Simulation summary

rhombohedral LuNiFeO<sub>4</sub> (space group R3m), (0001) in-plane biaxial strain of +2.4%
functional: DFT (PBE)
lattice constant a: 3.501 Å
lattice constant c: 23.89 Å
density: 6.947 g/cm³
mean distance to the nearest neighbour: 1.968 Å
shortest distance from Ni to its first shell of neighbours: 1.963 Å
longest distance from Ni to its first shell of neighbours: 2.139 Å

orthorhombic AgAuS (space group Cmcm)
functional: PET-OMat-S+D3(BJ) (machine-learned potential)
volume: 19.7 Å³ per atom

monoclinic Cu<sub>3</sub>In<sub>2</sub>AlO<sub>6</sub> (space group C2/m)
functional: DFT (LDA)
volume: 12.0 Å³ per atom

hexagonal In<sub>2</sub>AlGaSe<sub>6</sub> (space group P-6m2)
functional: SevenNet-0 (machine-learned potential)
remark: without LO-TO splitting
top optical phonon: 323 cm⁻¹